| crystal | space group | theory | formation energy difference (RPA − DFT) [eV atom⁻¹] |
|---|---|---|---|
| alpha-Al2O3 | R-3c | derived from VASP (r²SCAN) and from the RPA on formation and cohesion (on r²SCAN's orbitals) | -0.084 |
| copper zinc gallium sulfide CuZn₂GaS₄ | I-42m | derived from ABINIT (r²SCAN) and from the RPA on formation and cohesion (on r²SCAN's orbitals) | -0.03 |